* AgV2S4 [C2/m]: r²SCAN heat of formation -0.91 eV/atom
* calcium cadmium antimonide Ca2CdSb2 [#36]: r²SCAN+rVV10 heat of formation -0.96 eV/atom